monoclinic KNaIn2Br4 (space group #10) by r²SCAN+rVV10 → centre of gravity of the occupied Br 4p states with respect to the top of the valence band -2.39 eV
monoclinic IrSb3S6 (space group #11) by r²SCAN+rVV10 → centre of gravity of the occupied S 3p states with respect to the top of the valence band -3.71 eV
monoclinic RbCuWS4 (space group #11) by r²SCAN+rVV10 → centre of gravity of the occupied S 3p states with respect to the top of the valence band -2.88 eV
monoclinic MnSb4SeS6 (space group #12) by r²SCAN+rVV10 → centre of gravity of the occupied Se 4p states with respect to the top of the valence band -2.55 eV, 3p-projected electron count per S site in the occupied bands 4.7, centre of gravity of the occupied S 3p states with respect to the top of the valence band -3.33 eV
cubic AlMo4Te4Se4 (space group #216) by r²SCAN → centre of gravity of the occupied Te 5p states with respect to the top of the valence band -2.82 eV, 4p-projected electron count per Se site in the occupied bands 4.2, centre of gravity of the occupied Se 4p states with respect to the top of the valence band -3.45 eV
monoclinic Rb2SrPaS4 (space group #10) by r²SCAN+rVV10 → centre of gravity of the occupied S 3p states with respect to the top of the valence band -3.19 eV
orthorhombic Cs2BeSnSe4 (space group #70) by r²SCAN+rVV10 → centre of gravity of the occupied Se 4p states with respect to the top of the valence band -1.56 eV
monoclinic CuMnP2S6 (space group #5) by r²SCAN+rVV10 → centre of gravity of the occupied S 3p states with respect to the top of the valence band -3.36 eV
orthorhombic RbTb2Ag3Te5 (space group #63) by r²SCAN+rVV10 → centre of gravity of the occupied Te 5s states with respect to the top of the valence band -11.17 eV, 5p-projected electron count per Te site in the occupied bands 4.7, centre of gravity of the occupied Te 5p states with respect to the top of the valence band -2.59 eV
trigonal Tl2Cr2SnS6 (space group #162) by r²SCAN → centre of gravity of the occupied Sn 5s states with respect to the top of the valence band -8.09 eV, 5p-projected electron count per Sn site in the occupied bands 2.0, 3p-projected electron count per S site in the occupied bands 4.7, centre of gravity of the occupied S 3p states with respect to the top of the valence band -2.64 eV
orthorhombic Cu2GeS3 (space group #36) by r²SCAN → centre of gravity of the occupied S 3p states with respect to the top of the valence band -4.47 eV
orthorhombic CsLiNp2Te4 (space group #63) by r²SCAN+rVV10 → centre of gravity of the occupied Te 5s states with respect to the top of the valence band -10.62 eV, 5p-projected electron count per Te site in the occupied bands 4.7, centre of gravity of the occupied Te 5p states with respect to the top of the valence band -2.15 eV
monoclinic Rb2Ga2Sb2Se (space group #12) by r²SCAN+rVV10 → centre of gravity of the occupied Sb 5s states with respect to the top of the valence band -8.66 eV, 5p-projected electron count per Sb site in the occupied bands 3.7, centre of gravity of the occupied Sb 5p states with respect to the top of the valence band -1.96 eV, 4p-projected electron count per Se site in the occupied bands 4.9, centre of gravity of the occupied Se 4p states with respect to the top of the valence band -2.26 eV
tetragonal AgIn2SbTe2 (space group #119) by r²SCAN+rVV10 → centre of gravity of the occupied Sb 5s states with respect to the top of the valence band -9.50 eV, 5p-projected electron count per Sb site in the occupied bands 3.5, centre of gravity of the occupied Sb 5p states with respect to the top of the valence band -2.72 eV, 5s-projected electron count per Te site in the occupied bands 1.7, centre of gravity of the occupied Te 5s states with respect to the top of the valence band -11.33 eV, 5p-projected electron count per Te site in the occupied bands 4.5
monoclinic BiTeSe (space group #12) by r²SCAN+rVV10 → centre of gravity of the occupied Te 5p states with respect to the top of the valence band -2.53 eV, 4p-projected electron count per Se site in the occupied bands 4.5, centre of gravity of the occupied Se 4p states with respect to the top of the valence band -2.41 eV
rhombohedral Rb2NpI6 (space group #148) by r²SCAN+rVV10 → centre of gravity of the occupied I 5p states with respect to the top of the valence band -1.25 eV
rhombohedral Li3AgU3Se8 (space group #166) by r²SCAN → centre of gravity of the occupied Se 4p states with respect to the top of the valence band -2.76 eV
Cs2AgYbCl6 (space group Fm-3m) by r²SCAN+rVV10 → centre of gravity of the occupied Yb 4f states with respect to the top of the valence band -1.66 eV, 3p-projected electron count per Cl site in the occupied bands 5.6, centre of gravity of the occupied Cl 3p states with respect to the top of the valence band -2.23 eV
rhombohedral NaTlBa2Br6 (space group #146) by r²SCAN+rVV10 → centre of gravity of the occupied Br 4p states with respect to the top of the valence band -1.47 eV
monoclinic Na2CeMnCl8 (space group #10) by r²SCAN+U+rVV10 → centre of gravity of the occupied Cl 3p states with respect to the top of the valence band -2.26 eV
orthorhombic CmPoCl (space group #62) by r²SCAN+rVV10 → centre of gravity of the occupied Cl 3p states with respect to the top of the valence band -4.88 eV
orthorhombic Cs2CeBr5 (space group #62) by r²SCAN+U → centre of gravity of the occupied Br 4p states with respect to the top of the valence band -1.98 eV
monoclinic InSeS (space group #14) by r²SCAN+rVV10 → centre of gravity of the occupied S 3p states with respect to the top of the valence band -2.19 eV
orthorhombic YZn3As3 (space group #40) by r²SCAN → centre of gravity of the occupied As 4p states with respect to the top of the valence band -3.07 eV
orthorhombic CsCdPuCl6 (space group #74) by r²SCAN+U → centre of gravity of the occupied Pu 5f states with respect to the top of the valence band -0.66 eV, 3p-projected electron count per Cl site in the occupied bands 5.5, centre of gravity of the occupied Cl 3p states with respect to the top of the valence band -2.68 eV
Ag3PuCl6 (space group R-3) by r²SCAN+U → centre of gravity of the occupied Cl 3p states with respect to the top of the valence band -3.12 eV
monoclinic Tl3CeAc2Te6 (space group #12) by r²SCAN+rVV10 → centre of gravity of the occupied Te 5p states with respect to the top of the valence band -2.03 eV
triclinic CsUH2Br8 (space group #2) by r²SCAN+rVV10 → centre of gravity of the occupied H 1s states with respect to the top of the valence band -5.08 eV, 4p-projected electron count per Br site in the occupied bands 5.2, centre of gravity of the occupied Br 4p states with respect to the top of the valence band -1.69 eV
rhombohedral BaBi2SnS6 (space group #146) by r²SCAN+rVV10 → centre of gravity of the occupied Sn 5s states with respect to the top of the valence band -8.16 eV, 5p-projected electron count per Sn site in the occupied bands 1.9, 3p-projected electron count per S site in the occupied bands 4.8, centre of gravity of the occupied S 3p states with respect to the top of the valence band -2.28 eV
rhombohedral Pb6HgCl12 (space group #148) by r²SCAN+rVV10 → centre of gravity of the occupied Cl 3p states with respect to the top of the valence band -2.70 eV
monoclinic CsPbHgBr5 (space group #15) by r²SCAN+rVV10 → centre of gravity of the occupied Hg 5d states with respect to the top of the valence band -5.99 eV, 4p-projected electron count per Br site in the occupied bands 5.5, centre of gravity of the occupied Br 4p states with respect to the top of the valence band -1.66 eV
monoclinic Cs3GaSe3 (space group #12) by r²SCAN+rVV10 → centre of gravity of the occupied Se 4p states with respect to the top of the valence band -0.99 eV